First-principles data

orthorhombic La₃Rh (space group Pnma, #62); DFT-r2SCAN; nearest-neighbour La–Rh distance 2.77 Å
BaNb(BO3)2 (space group R-3); DFT-r2SCAN; nearest-neighbour B–O distance 1.37 Å; nearest-neighbour Nb–O distance 2.04 Å; nearest-neighbour Ba–O distance 2.84 Å
C14H12CuN4O4 (space group P21/c); r²SCAN+rVV10; hole mass 3° off [101̄] 21 mₑ
trigonal AcCrPuO₆ (space group P3̄1c, #163); r²SCAN+U; magnetization 0.44 T
triclinic ZnCoGe₂O₆ (space group P1̄, #2); r²SCAN+U; energy above the convex hull 38 meV per atom; D_calc 5.43 g/cm³
tetragonal Tb₂Pd₂Pb (space group P4/mbm, #127); DFT-r2SCAN; lightness in the CIE L*a*b* color space 75; CIELAB a* (+ red, − green) 3; yellowness (b*) -3; C* value in CIELAB color space 4
triclinic ordered Hf₀.₈₇₅Zr₀.₁₂₅O₂ (space group P1, #1); DFT-r2SCAN; effective mass of electrons at an angle of 36° to the crystallographic b axis 2.5 mₑ; electron effective mass m* along a direction tilted 32° from the reciprocal axis b* 3.0 mₑ; effective mass of electrons at an angle of 21° to the crystallographic c axis 5.0 mₑ
tetragonal Sr₂PdPt₃Sb₄ (space group P4̄m2, #115), 121Sb Mössbauer spectrum; DFT-r2SCAN; mean isomer shift δ with respect to InSb 0.51 mm/s